bare m-HfO$_2$($\bar{1}$11) surface, F atom (bonded to C; one of 3 alike) of intact adsorbed CF3COOH, coverage 0.76 per nm²
functional: HSE06 ΔSCF on r²SCAN+rVV10 geometries
remark: its lab check passed, but had no case like this; at best metastable, as a reacted form is lower; a bond of the surface opens
F 1s core-level binding energy (CLBE, from the surface's pre-adsorption vacuum level, aligned to one measured peak): 692.89 eV

bare Si$_{0.5}$Ge$_{0.5}$(100) slab with surface dimers buckled in a p(2 × 2) pattern, F atom (in F5W; bonded to W, and to Si of the surface) of reacted WF6 (split into F5W (on Ge and Si) and F (on Si)), coverage 0.82 per nm²
functional: HSE06 ΔSCF on r²SCAN+rVV10 geometries
remark: its lab check passed, but had no case like this; one random arrangement of the alloy; other products may be lower; less sure, as electrons probably drifted into a level that the hole pulls down
F 1s core-level binding energy (CLBE, from the surface's pre-adsorption vacuum level, aligned to one measured peak): 690.90 eV